Calculated properties

At the r2SCAN+rVV10 level, K2AcBiS4 (P2/m) shows an Ac 5f electron count per atom (filled states) of 0.5, a barycentre of the filled part of the Ac 5f band referenced to the valence band edge E_v of -2.34 eV, a S 3p electron count per atom (filled states) of 4.9 and a barycentre of the filled part of the S 3p band referenced to the valence band edge E_v of -1.26 eV. According to DFT-r2SCAN, Y3Nb2Al9 (Immm) has a CIE L* of 77, a redness (a*) of -1, a CIELAB yellow-blue coordinate b* of 1 and a colour coordinate C* (CIELAB) of 1.